{"formula": "orthorhombic Cs2Au3Sn", "sg": "Pmma", "xc": "r²SCAN", "formation energy [eV per atom]": -0.37}
{"formula": "CoGe15Te8Se8", "sg": "P1", "xc": "r²SCAN", "magnetic moment [μB per atom]": 0.00}